DFT results

We ran HSE06 on BaVO3 in P21/m and found that its max. atomic spin moment ms is 0.990 μ_B.
When BN in F-43m is calculated with LDA, the E_f is -1.57 eV per atom. In experiments on it, the formation enthalpy is -266.1 kJ/mol (cubic (c-BN), 298 K).